First-principles data

WC gives CaGeTeSe (P2/m) (remark: doubtful: the cell and its end members may not have kept one structure) an energy of mixing from CaGeTe2 and CaGeSe2 in the R-3m structure of 41.65 meV/atom.